First-principles data

HgZnS2 (P3m1), Sb substituting for Hg (site 2 of 3), 1 in 9; PBE (remark: doubtful); total spin magnetic moment of the cell 0.334 μ_B; largest single-site spin moment (m_max) 0.038 μ_B
Y₄AsPS₃ (P6̄m2, hexagonal); LDA; ΘD (elastic) 322.8 K
Sr₆N₂BiSb (Fm3̄m, cubic); PBE+D3(BJ); orientationally averaged effective hole mass (harmonic average) 0.172 m0
H₂Cd₂O₂BrCl (P3m1, trigonal), sulfur replacing bromine, 1 in every 4 substituted; r2SCAN (remark: doubtful); total spin magnetic moment of the cell 1 μ_B; largest single-site spin moment (m_max) 0.503 μ_B